First-principles data

K6MnS4 (P63mc); r²SCAN; net magnetization 0.00 μ_B/atom
half-Heusler yttrium platinum antimonide; revTPSS; net magnetization 0.00 μ_B/atom
rhombohedral Li2MnWO6 (#146); r2SCANh; net magnetization 0.00 μ_B/atom
rhombohedral Ti2NbMo2 (#166); r²SCAN (remark: the magnetic order is undecided); net magnetization 0.06 μ_B/atom
tetragonal MnCoAl5 (#123); GGA-PBEsol; net magnetization 0.40 μ_B/atom
monoclinic Cd3Te2Se (#9); r2SCAN+rVV10; net magnetization 0.00 μ_B/atom
cubic LaMg3H8 (#221); r²SCAN; net magnetization 0.00 μ_B/atom
orthorhombic Fe5Ni3 (#65); r²SCAN; net magnetization 2.06 μ_B/atom; vs experiment: Fe0.625Ni0.375 (alloy): saturation moment per atom = 1.914 μB (2 K, mean moment, mainly fcc)
monoclinic ordered Hf2.5Zr0.5C2 (#12); r²SCAN; net magnetization 0.00 μ_B/atom
Ruddlesden-Popper bilayer calcium ruthenate; r²SCAN (remark: the magnetic order is undecided); net magnetization 0.33 μ_B/atom
orthorhombic BaAg3F6 (#65); r²SCAN (remark: the magnetic order is undecided); net magnetization 0.10 μ_B/atom
MnAl5 (R-3c); r²SCAN; net magnetization 0.00 μ_B/atom
tetragonal CuMg2GaS4 (#121); r²SCAN; net magnetization 0.00 μ_B/atom
tetragonal CaMgAsF (#129); r²SCAN; net magnetization 0.00 μ_B/atom
tetragonal FePd5As (#123); r²SCAN; net magnetization 0.00 μ_B/atom
monoclinic GeVF5 (#15); r2SCAN+U (remark: the magnetic order is undecided); net magnetization 0.29 μ_B/atom
BaInAlTe4 (I222); r2SCAN+rVV10; net magnetization 0.00 μ_B/atom
Ba3CaP2Cl2 (Cm); r2SCAN+rVV10; net magnetization 0.00 μ_B/atom
chalcopyrite zinc germanium arsenide; r²SCAN; net magnetization 0.00 μ_B/atom
tetragonal Ti2Cu3 (#129); GGA-PBEsol (remark: the magnetic order is undecided); net magnetization 0.00 μ_B/atom
LaBi3Te6 (P21/m); r2SCAN+rVV10; net magnetization 0.00 μ_B/atom
triclinic LiH3As2O7 (#2); r²SCAN; net magnetization 0.00 μ_B/atom
triclinic AgPbF6 (#2); r2SCANh; net magnetization 0.00 μ_B/atom
tetragonal HfVH4 (#123); r²SCAN; net magnetization 0.31 μ_B/atom
monoclinic ThNi2In2 (#12); r²SCAN; net magnetization 0.00 μ_B/atom
monoclinic Ir4Si5 (#11); r²SCAN; net magnetization 0.00 μ_B/atom
tetragonal Ti6Al2N (#139); r²SCAN (remark: the magnetic order is undecided); net magnetization 0.08 μ_B/atom
tetragonal NbRh4In3 (#139); r²SCAN; net magnetization 0.00 μ_B/atom
monoclinic ScV3O9 (#15); r2SCAN+U; net magnetization 0.00 μ_B/atom
CrZrSe4 (P3m1); r2SCAN+rVV10 (remark: the magnetic order is undecided); net magnetization 0.00 μ_B/atom
orthorhombic AgSbS (#62); HSE; net magnetization 0.00 μ_B/atom
orthorhombic NaInTe2 (#72); HSE; net magnetization 0.00 μ_B/atom